First-principles data

Within HISS+SOC, LaZn3Si (space group #107) is found to have an average volume per atom of 18.9 Å3/atom.

Within DFT-PBEsol, YRh2NiB (space group #123) (-2% [100] uniaxial strain) is found to have an average volume per atom of 13.5 Å3/atom.